DFT results

Within harmonic transition-state theory on RPBE//rev-vdW-DF2, the reaction Mo((CH3)3CN)2Cl2* → Mo((CH3)3CN)2Cl* + Cl* on Mo(110) precovered with 11.4 O per nm² (1.75 nm² cell) (remark: the layer has a lower arrangement that the search missed; the barrier may be too high, as the path starts above the reactants' lowest state; the layer rearranges into a higher form than its reference, and a lower one may exist; may be too fast, as any rise to the separated fragments isn't counted) is found to have a log10 of the reactive sticking probability at 300 °C, assuming no blocking by the layer of -32.2.
Within harmonic transition-state theory on optB88-vdW//rev-vdW-DF2, the splitting of surface-bound N2H4 into 2 surface-bound NH2 fragments on rhodium(111) with a pre-existing fluorine coverage of 11.9 atoms per nm² (1.01 nm² cell) (remark: the same calculation in rev-vdW-DF2 missed its lab check on clean surfaces' barriers; any barrier to entering the layer is left out) is found to have a log10 of the reactive sticking probability at 300 °C, assuming no blocking by the layer of 0.0.